Computed values

DFT-r2SCAN gives a neutral zirconium-on-titanium antisite (site 3 of 5) in Zr2Ti6Si7Ge (space group Cm) (periodic cell with 32 atoms) a density of electronic states g(E) within roughly 0.4 eV on either side of the Fermi level of 0.356 states/eV per atom.

HSE06+D3(BJ) gives TiMo3S7Se (space group Pm) a density of electronic states g(E) within roughly 0.4 eV on either side of the Fermi level of 0.182 states/eV per atom.

DFT-PBEsol gives a neutral zirconium-on-scandium antisite in ScZr2Fe (space group P4mm) (periodic cell with 32 atoms) a density of electronic states g(E) within roughly 0.4 eV on either side of the Fermi level of 1.089 states/eV per atom.

HISS gives a neutral zirconium-on-silver antisite in Zr5Ag (space group P4/mmm) (periodic cell with 24 atoms) a density of electronic states g(E) within roughly 0.4 eV on either side of the Fermi level of 0.940 states/eV per atom.

OFR2 gives Ti4NbCN4 (space group R-3m) a density of electronic states g(E) within roughly 0.4 eV on either side of the Fermi level of 0.396 states/eV per atom.

DFT-HSE06 predicts that aluminum on the germanium site (site 2 of 4) in Sn3Ge4 (space group R-3m) (on 1 of 24 sublattice sites) has a density of electronic states g(E) within roughly 0.4 eV on either side of the Fermi level of 0.110 states/eV per atom.

r2SCAN+D3(BJ)-ATM gives In2Al2N3As (space group Pm) a density of electronic states g(E) within roughly 0.4 eV on either side of the Fermi level of 0.093 states/eV per atom.

rVV10 predicts that calcium on the antimony site (site 1 of 3) in hexagonal Sb2Te (space group P-3m1) (on 1 of 24 sublattice sites) has a density of electronic states g(E) within roughly 0.4 eV on either side of the Fermi level of 0.262 states/eV per atom.

DFT-HSE06 predicts that tantalum on the palladium site in B2 PdAl (space group Pm-3m) (on 1 of 16 sublattice sites) has a density of electronic states g(E) within roughly 0.4 eV on either side of the Fermi level of 0.280 states/eV per atom.

DFT-PBEsol predicts that Co4Ga3Ge (space group R3) has a density of electronic states g(E) within roughly 0.4 eV on either side of the Fermi level of 0.887 states/eV per atom, a spin polarization near E_F of -23.83 % and a maximum site-projected spin moment of 0.549 μB.

DFT-HSE06 predicts that VSiSb (space group P4/nmm) has a density of electronic states g(E) within roughly 0.4 eV on either side of the Fermi level of 0.151 states/eV per atom.

r2SCAN-L predicts that a neutral S vacancy (next to 3 Mo) in ZrMoS2Te2 (space group P3m1) (24-atom cell) has a density of electronic states g(E) within roughly 0.4 eV on either side of the Fermi level of 0.537 states/eV per atom.

DFT-HSE06 predicts that a neutral molybdenum-on-tungsten antisite (next to 4 Mo and 4 W) in ordered W0.75Mo0.25 (space group Fm-3m) (periodic cell with 32 atoms) (remark: doubtful) has a density of electronic states g(E) within roughly 0.4 eV on either side of the Fermi level of 0.393 states/eV per atom.

r2SCAN+SOC gives Hf substituting for Ti in Zr3TiWSi3 (space group P-6c2) (1 in 4) a density of electronic states g(E) within roughly 0.4 eV on either side of the Fermi level of 0.548 states/eV per atom.

vdW-DF2 predicts that molybdenum on the tantalum site in TaNb5C3 (space group R3) (on 1 of 4 sublattice sites) has a density of electronic states g(E) within roughly 0.4 eV on either side of the Fermi level of 0.466 states/eV per atom.

HISS gives titanium on the manganese site in V6MnIn (space group Pm-3) (on 1 of 4 sublattice sites) a density of electronic states g(E) within roughly 0.4 eV on either side of the Fermi level of 0.711 states/eV per atom.

DFT-r2SCAN predicts that a neutral Cr-on-Te antisite (next to 3 Cr and 1 In) in InCr3VTe8 (space group R3m) (26-atom cell) has a density of electronic states g(E) within roughly 0.4 eV on either side of the Fermi level of 0.362 states/eV per atom, a spin polarization near E_F of 81.34 %, a net μ_spin per cell of 26 μB and a maximum site-projected spin moment of 4.242 μB.

DFT-PBEsol gives tantalum on the zirconium site (site 2 of 5) in ordered Hf0.375Zr0.625N (space group P3m1) (20% Ta doping) a density of electronic states g(E) within roughly 0.4 eV on either side of the Fermi level of 0.268 states/eV per atom.

mBEEF gives Ge substituting for Ta (site 2 of 2) in 6R-TaSe2 (space group R3m) (1 in 8) a density of electronic states g(E) within roughly 0.4 eV on either side of the Fermi level of 0.460 states/eV per atom.

HISS predicts that tungsten on the niobium site (site 2 of 2) in Ti5Nb3CN7 (space group Cm) (on 1 of 6 sublattice sites) has a density of electronic states g(E) within roughly 0.4 eV on either side of the Fermi level of 0.260 states/eV per atom.

DFT (LDA) predicts that a neutral tin-on-bismuth antisite in Au2Ag2SnBi (space group I4mm) (periodic cell with 30 atoms) has a density of electronic states g(E) within roughly 0.4 eV on either side of the Fermi level of 0.341 states/eV per atom.

DFT-HSE06 gives Sn substituting for Ga in TiIr2Ga (space group P4/mmm) (1 in 8) a density of electronic states g(E) within roughly 0.4 eV on either side of the Fermi level of 0.311 states/eV per atom.

r2SCAN+SOC predicts that Ga6N2As3Sb (space group Pmm2) has a density of electronic states g(E) within roughly 0.4 eV on either side of the Fermi level of 0.067 states/eV per atom.

DFT-r2SCAN predicts that Ti5Ru4Al (space group P4/mmm) has a density of electronic states g(E) within roughly 0.4 eV on either side of the Fermi level of 0.542 states/eV per atom.